Simulation summary

Calculations on a slab model of the tetragonal Hf0.5Zr0.5O2 (101) surface (P42/nmc, free-standing, 6 cation layers) (indexed on a 3.6 × 3.6 × 5.2 Å cell, Hf and Zr in alternate planes, 1×2 cell, bare, doped with 2 Y for Hf and 1 O vacancy per 90 Å² cell, dopants in the middle layers) with r2SCAN+rVV10 (remark: not checked against measurements) yield a solution energy E_sol with respect to C-type Y2O3 and monoclinic HfO2 of -0.166 eV per Y.